formula  symmetry  system  method  remark  result
amorphous InGaZnO4 of low density (5.53 g/cm³)  -  O atom (of a hydroxyl; neighbours Ga at 1.95 Å (which has 4 O), Zn at 2.07 Å (5 O), Zn at 2.36 Å (5 O); H at 0.968 Å; 0.97 Å from the defect) at interstitial H (charge +1; as a hydroxyl; nearest metals Ga at 2.3 Å, Zn at 2.6 Å, Zn at 2.9 Å, Zn at 3.6 Å and Zn at 3.6 Å)  LAK with a full core hole on r2SCAN geometries  such values missed their lab check; a learned potential made the glass; includes a lasting rearrangement of the glass  change in oxygen K-edge X-ray absorption onset energy from that of the same atom without the defect 1.20 eV; change in oxygen K-edge X-ray absorption centroid energy from that of the same atom without the defect 0.58 eV
zinc blende GeSi  -  Ta replacing Si, alloy with ordered site occupancy, spin-only moment 0 μ_B at charge state +1, 1 μ_B at charge state 0, higher-energy metastable configuration at charge state +1  r²SCAN  one charge would lose its carrier to a band; such energies were too low in their lab check  vertical luminescence energy for conduction-band electron capture, initial defect charge +1 0.77 eV
bare (0001) face of ruthenium  -  HfCl4 adsorbed on a full inhibitor layer of 2,2,6,6-tetramethyl-3,5-heptanedione (enol) (bound by Hthd → C11H19O2* + ½ H2; 1.9 per nm²), 1.57 nm² surface unit cell  rev-vdW-DF2//r2SCAN+rVV10  not checked against measurements  molecular adsorption energy (negative if bound) -0.41 eV
TiCl4 on θ = 0.5 ML O (threefold hollows, 2×1) on Mo(110)  -  coverage 0.89 per nm², reacted: split into TiCl2 (on Mo and O) and 2 × Cl (on Mo), 2 Ti-Cl bonds opened  rev-vdW-DF2  not checked against measurements; other products may be lower  reactive adsorption energy E_ads vs. gas-phase adsorbate (more negative = stronger binding) -2.84 eV
non-crystalline SiO2 carrying 4.1 Si-CH3 terminations per nm² of surface  -  intact adsorbed ZrCp(NMe2)3, θ = 0.69 nm⁻²  r2SCAN on r2SCAN+rVV10 geometries  one small patch, and a learned potential made the glass  ΔVL on adsorption with respect to the adsorbate-free substrate 0.14 eV
corundum (Al2O3)  -  O self-interstitial paired with an O self-interstitial, charge +2, spin 1, about C1 symmetry, nucleus: O with 1 O at 1.31 Å and 1 Al at 1.79 Å, part of the defect, 3.4 Å from the atom with the most spin  PBEsol on HSE06 geometries  -  ¹⁷O hyperfine coupling (Axx + Ayy + Azz)/3 -10.2 MHz; ¹⁷O dipolar hyperfine coupling T (A∥ = a_iso + 2T) -39.8 MHz; ¹⁷O CQ 12.6 MHz; N↑ − N↓ in the atom's Voronoi cell 0.449 electrons
the reaction Ir(C2H4)2(Cp)* → Ir(C2H4)2* + (Cp)* on Ir(111)  -  -  RPBE//rev-vdW-DF2  the path may rise further; only an estimate, as no saddle converged; the reactant is unbound in this method, so this means little  Ea from the adsorbed reactant 0.76 eV
clean (100)-oriented TiN surface  -  MoO2Cl2 adsorbed on a full inhibitor layer of acetic acid (bound by AcOH → C2H3O2* + ½ H2; 5.6 per nm²), 1.78 nm² surface unit cell  transition-state theory on optB88-vdW//r2SCAN+rVV10  not checked against measurements; the adsorbed precursor is ionized, so this holds only at about one per cell; with estimated vibrations  Ea(molecular desorption, 400 °C) in the Arrhenius rate law 0.65 eV; log10 of the molecular desorption rate constant in s⁻¹ at 250 °C 10.2; log10 of the molecular desorption rate constant in s⁻¹ at 400 °C 11.6; log10 of the molecular desorption rate constant in s⁻¹ at 550 °C 12.5
amorphous In-Ga-Zn oxide (In:Ga:Zn = 10:1:1)  -  In atom (bonded to 6 O; 3.98 Å from the defect) at interstitial H (charge -1; as H on metal; nearest metals In at 1.9 Å, In at 1.9 Å, In at 2.4 Å, Zn at 2.7 Å and In at 3.0 Å)  HSE06 on r2SCAN geometries  such values missed their lab check, which had only other elements; a learned potential made the glass; usually not the lowest form at this charge; the sign means little, as η is near 1  ¹¹⁵In nuclear quadrupole coupling constant (C_Q) -119 MHz
BLaNi4  P6/mmm, no. 191  crystal structure from r2SCAN  r2SCAN + Boltzmann transport with a constant mean free path  this method missed its lab check; so anisotropic that a polycrystal's value can lie far from the mean  apparent charge-carrier density from the modulus of the mean Hall constant at 295 K 2.13 ×10²² cm⁻³; Hall mobility per nm of mean free path at 295 K 1.75 cm2/V·s
HBr adsorbed on fluorinated rutile SnO2(110) with 4.7 terminal and 4.7 bridging F per nm²  -  molecular adsorption, coverage 0.78 nm⁻²  rev-vdW-DF2//r2SCAN+rVV10  not checked against measurements; depends on the slab's thickness  adsorption energy E_ads (negative = exothermic) -0.33 eV
Al7BN8  Cm  Be on B's site, an ordered alloy  r²SCAN  -  N_unpaired (q = 0) 1; N_unpaired (q = -1) 0.0
surface decomposition of CH3CH2CH2* to CH3CH2CH* + H* on the Si termination of Mo3Si(110)  -  -  harmonic transition-state theory on r2SCAN+rVV10//rev-vdW-DF2  the same calculation in rev-vdW-DF2 missed its lab check on barriers  200 °C forward rate constant, log10(k/s⁻¹) 3.9; 300 °C forward rate constant, log10(k/s⁻¹) 5.5; 400 °C forward rate constant, log10(k/s⁻¹) 6.7; log10 of the site-normalized backward rate constant in s⁻¹ at unit coverages, 300 °C 10.9
monoclinic (P21/c) Hf0.5Zr0.5O2 with Gd on 6.25% of the cation sites, Sc on 6.25% of the cation sites and compensating vacancies on 3.12% of the O sites  -  stress-free, one quasi-random Hf14Zr14Gd2Sc2O62 cell  r2SCAN+rVV10  not checked against measurements; the polar phase is strongly distorted  energy above the polar orthorhombic phase (Pca2_1) -14.6 meV per formula unit
silicon-rich amorphous SiN:H network in which H makes up 13% of the atoms (Si52N56H16 cell)  -  reaction Si-Si + H2O → Si-OH + H-Si of one molecule with one Si-Si bond, at a 2.5 Å bond chosen as representative, where the Si under attack is bound to 3 N and 1 Si and the departing Si to 3 N and 1 Si, the latter's back bonds at 81°, 109° and 133° to the bond  rev-vdW-DF2 on r2SCAN+rVV10 geometries  barely checked against measurements; the glass is a bond-switching model; probably about 0.2 eV too low, to judge by coupled cluster on molecules; the attacked bond doesn't fully break  transition state energy ETS (referenced to the free gas and pristine glass) 1.56 eV; activation energy relative to the molecule's lowest-energy state next to the bond 2.24 eV
bromine-passivated (2×1) reconstruction of the silicon (001) surface, outside the reaction site  -  reaction SiH2Cl2(g) → SiHCl2* + H* (dissociative adsorption) at the two atoms of one dimer (bare Si and bare Si), surface cell area 2.36 nm²  HSE06-D3(BJ)//r2SCAN+rVV10 with a ωB97M-V cluster correction  r2SCAN+rVV10 missed its lab check on barriers  barrier height referenced to the adsorbed state 0.59 eV; ΔE‡ measured from the infinitely separated reactants -0.24 eV; ΔE‡_rev 2.05 eV; max(Ej − Ei) over all states i and later states j of the reaction path 0.59 eV
gas-phase reaction Si(CH3)3(N(CH3)2) + HOSiH2OSiH2OH → Si(CH3)3(OSiH2OSiH2OH) + HN(CH3)2  -  second reactant: a molecular model of a pair of neighbouring silanols; surface modeled: silica  ωB97X-D3(BJ)  -  activation entropy at 298 K and 1 bar relative to the separated reactants on the singlet surface -224.3 J/(mol K); ΔZPE‡ (singlet, relative to separated reactants) 16.1 kJ/mol
gas-phase reaction e + Si(SiCl3) → Si⁺ + SiCl3 + 2e  -  -  B2GP-PLYP-D3(BJ)//ωB97X-D3(BJ)  not checked against measurements  thermochemical threshold at 0 K 10.69 eV
bilayer of α-In2Se3-type Ga2S3 (fourfold side down) on α-In2Se3-type Ga2S3 (fourfold side up) in AcBbA CbBaC stacking  -  anion positions in capital letters, lowest atomic plane first  DFT-LDA  not checked against measurements  vacuum-aligned VBM (upper-side vacuum) -6.923 eV; EC − E_vac,top -5.377 eV
amorphous In-Ga-Zn-O (In:Ga:Zn = 4:1:1)  -  O atom (bonded to 1 In and 2 Zn; to 2 In and 1 Zn without the defect; 2.90 Å from the defect) at an O vacancy holding two H (charge 0; as two H on metals; the missing O was bonded to 3 In and 1 Zn; nearest metals In at 2.1 Å, In at 2.1 Å, In at 2.1 Å, In at 3.3 Å and In at 3.8 Å)  r²SCAN  not checked against measurements; a learned potential made the glass; includes a lasting rearrangement of the glass; with the core hole its sign may differ  initial-state ΔBE(O 1s) vs. the O mean in the defect-free film -0.41 eV; initial-state O 1s core-level binding energy shift relative to the same atom in the defect-free structure 0.04 eV
beta-N4Si3  P63/m, no. 176  interstitial C, charge -1, spin 1/2, about Cs symmetry, nucleus: N with 3 Si at 1.73 to 1.74 Å, 3.47 Å from the atom with the most spin, mean of 2 alike  r2SCAN on HSE06 geometries  -  ¹⁴N nuclear quadrupole coupling constant -2.21 MHz; N↑ − N↓ in the atom's Voronoi cell 0.007 electrons
isolated system of one neutral bromine atom and one neutral thallium atom  -  lowest state found, a positive value means Tl is the positive end of the dipole  scalar-relativistic r2SCAN  -  dipole moment μ at an interatomic distance of 0.8 Å -3.20 D; dipole moment μ at an interatomic distance of 0.9 Å -2.32 D; dipole moment μ at an interatomic distance of 1 Å -2.12 D; dipole moment μ at an interatomic distance of 1.1 Å -2.09 D; dipole moment μ at an interatomic distance of 1.2 Å -2.12 D; dipole moment μ at an interatomic distance of 1.3 Å -2.16 D
Al2Cu  I4/mcm, no. 140  interstitial H paired with interstitial N, θ phase, 96-site supercell, H–N distance 4.45 Å, no common host neighbours, H coordinated by 2 Al and N by 4 Al  r²SCAN  -  relaxation volume difference ΔΩ_rel (pair minus sum of isolated defects) 0.2 Å3; maximum host-atom displacement 0.29 Å; partial charge on hydrogen from Bader analysis -0.90 e; nearest H–Al separation 1.64 Å; partial charge on nitrogen from Bader analysis -2.41 e; nearest N–Al separation 1.89 Å
wurtzite OZn  P63mc, no. 186  C replacing O, lowest-energy configuration for each charge state  r²SCAN  not checked against measurements  lowest eigenvalue of the elastic dipole tensor in charge state 0 (positive for lattice expansion) 0.4 eV; intermediate eigenvalue of the elastic dipole tensor in charge state 0 (positive for lattice expansion) 1.3 eV; largest principal value of the elastic dipole tensor in charge state 0 (positive for lattice expansion) 4.7 eV
L12 AuCu3  -  crystal structure from r2SCAN  r2SCAN + SOC + Boltzmann transport with a constant mean free path  not checked against measurements  three-axis average of the transverse orbital MR at a field-mean free path product of 100 T nm 2.1 %; three-axis average of the transverse orbital MR at a field-mean free path product of 1000 T nm 43 %; orbital LMR at B × MFP = 100 T nm (mean of three axes) 0.43 %; orbital LMR at B × MFP = 1000 T nm (mean of three axes) 8.7 %
Ca-Si co-doped h-BN-like GaN (25% Ca, 25% Si of cation sites), constrained to be planar  -  fully relaxed Ga24Ca12Si12N48 supercell, one special quasi-random structure  r2SCAN+rVV10  not checked against measurements  relative energy (wurtzite phase = 0) 359.4 meV per formula unit
perovskite-type SrHfO3  -  film orientation (001), biaxial strain +1%, space group Pnma (No. 62), pseudocubic frame with a ≤ b  DFT-LDA  not checked against measurements  lattice parameter a 4.077 Å; b 4.077 Å; unit-cell dimension c 4.007 Å; formula unit volume Vfu 66.60 Å3; average M–X–M angle between connected octahedra 156.0 deg
gaseous WEtF5⁻  -  doublet, anion of: ethylpentafluorotungsten  ωB97X-D3(BJ)  -  charge on the W atom from Hirshfeld population analysis (HPA) 0.67 e; Hirshfeld (stockholder) charge of the coordinated ethyl group -0.30 e; lowest Hirshfeld (stockholder) charge at any one fluorine centre -0.34 e; most positive fluorine Hirshfeld atomic charge -0.22 e; Hirshfeld spin population ρ_spin(W) 0.80; net Hirshfeld spin population (α − β) on CH2CH3 0.03
amorphous Ga2O3  -  O atom (bonded to 3 Ga; 3.81 Å from the defect) at an O vacancy (charge +2; the missing O was bonded to 3 Ga; nearest metals Ga at 1.9 Å, Ga at 2.1 Å, Ga at 2.3 Å, Ga at 3.0 Å and Ga at 3.1 Å)  r²SCAN  not checked against measurements; a learned potential made the glass; includes a lasting rearrangement of the glass; without the cell's charged background, about 0.2 eV higher per unit of positive charge; with the core hole its sign may differ  initial-state ΔBE(O 1s) vs. the O mean in the defect-free film 0.15 eV; initial-state O 1s core-level binding energy shift relative to the same atom in the defect-free structure 0.21 eV
reaction Ti(N(CH3)2)3Cp(g) + 2 SiH4(g) → TiSi2(s) + 3 CH3NCH2(g) + 5/2 C2H4(g) + 3 H2(g)  -  -  CCSD(T) with measured sublimation enthalpies and rev-vdW-DF2's formation energy of the solid  -  ΔH(298 K) of reaction 3.22 eV
amorphous HfO2 film surface with an areal OH density of 6.7/nm²  -  MoO2Cl2 adsorbed on a full inhibitor layer of butanethiol (bound by BuSH + OH* → C4H9S* + H2O; 3.3 per nm²), less one molecule per cell,, 1.19 nm² surface unit cell  transition-state theory on optB88-vdW//r2SCAN+rVV10  not checked against measurements; one patch of a glass that a learned potential made; with estimated vibrations  Ea(molecular desorption, 400 °C) in the Arrhenius rate law 1.19 eV; log10 of the molecular desorption rate constant in s⁻¹ at 250 °C 6.7; log10 of the molecular desorption rate constant in s⁻¹ at 400 °C 9.3; log10 of the molecular desorption rate constant in s⁻¹ at 550 °C 10.9
bare (111) face of platinum  -  reaction Mo(NMe2)4 → C8H23MoN4* + H* (by C-H scission; Mo(NMe2)4 = tetrakis(dimethylamido)molybdenum), 1.07 nm² surface unit cell  rev-vdW-DF2//r2SCAN+rVV10  not checked against measurements; its electronic state is in doubt  energy of the adsorbed products relative to the separated reactants -3.41 eV